Computed values

* rhombohedral (SF3)(BF4) (trifluorosulfonium tetrafluoroborate) in No. 160, (0001) face: r2SCAN+rVV10 surface energy per unit area 0.11 J m⁻²
* orthorhombic Nb6IrSi in No. 53, (012) face: r2SCAN surface energy per unit area 2.52 J m⁻²
* BiSb3O6 in P21, (010) surface: r2SCAN+rVV10 surface energy per unit area 0.34 J m⁻²
* hexagonal KYHf3CN4 in No. 186, (10-17) face: r2SCAN (remark: may be polar) surface energy per unit area 2.21 J m⁻²